## ZnTiN₂ (No. 122)
r²SCAN results
static ε_r: 14.5

## NaCuC₂ (No. 123), under uniaxial strain of +0.5% in the [100] direction
r²SCAN+D4 results
remark: doubtful
static ε_r: 6.5

## LiBiTi₂O₆ (No. 99)
r²SCAN+D3(BJ)-ATM results
static ε_r: 36.8

## rhombohedral LaAlO3 (R-3c)
r²SCAN+D3(BJ) results
static ε_r: 25.9
experiment: static permittivity = 23.4 (perovskite, at microwave frequency)